Computed values

Task: estimate the PET-OMat-S (machine-learned potential) result for Al3NiRhIr (space group P4mm, tetragonal).
Answer: volume 13.1 Å³/atom

Q: What does optB88-vdW give for the (11-20) facet of GaBP2 (space group P3m1, trigonal) (7.0 Å thick layer) (remark: doubtful: it includes the strain energy of another functional's geometry)?
A: The surface energy is 0.68 J/m2.